Computed values

Crystal, Space group, Case, Theory, Remark, Result
"amorphous multicomponent oxide with In, Ga and Zn cations in a mole ratio of 1:2:1", -, "O atom (bonded to 2 In and 2 Zn at 2.00 to 2.30 Å), defect-free quenched configuration #6", r2SCAN with semicore states, such values missed their lab check; a learned potential made the glass, oxygen-17 quadrupolar coupling C_Q 1.69 MHz
a-InGaO (In:Ga = 1:2), -, "O atom (bonded to 3 In and 1 Ga; 3.74 Å from the defect) at an O vacancy (charge +2; the missing O was bonded to 2 In and 1 Ga; nearest metals Ga at 2.2 Å, In at 2.5 Å, Ga at 2.5 Å, In at 2.9 Å and In at 3.5 Å)", HSE06 on r2SCAN geometries, "such values missed their lab check; a learned potential made the glass; the sign means little, as η is near 1", oxygen-17 quadrupolar coupling C_Q -2.42 MHz
AlGa₇As₈, No. 216, "Pb-for-Al substitution, ordered alloy", r2SCAN meta-GGA, -, "nearest-neighbour Pb–As distance, charge state 0 2.72 Å; displacement of Pb from the lattice site in charge state 0 0.01 Å"
GaAs (F-43m) with Sb on 6.25% of the As sites (1.4×10²¹ cm⁻³), -, "periodic array of neutral dopants, at the undoped r2SCAN lattice, no spin-orbit coupling", HSE06 on r2SCAN geometries, not checked against measurements, no. of free carriers per dopant (host conduction or valence band) 0.00; calculated undoped host band gap 1.300 eV; calculated energy gap between the highest occupied and lowest unoccupied bands of the doped cell on the k-point mesh 1.306 eV